Computed values

r²SCAN predicts that GaTi5S8 (Cm) has a plasma frequency of 1.28 eV, a rms Fermi velocity of 1.75 ×10⁵ m/s, a resistivity times mean free path of 56.0 ×10⁻¹⁶ Ω m², a lowest plasma frequency of 0.79 eV, a highest plasma frequency of 1.73 eV and a resistivity times mean free path along best axis of 32.8 ×10⁻¹⁶ Ω m².
r2SCAN+rVV10 gives RbTl2HoCl6 (R3) (remark: 4f levels left out) an energy above hull of 50 meV/atom and a density of 4.49 g/cm³.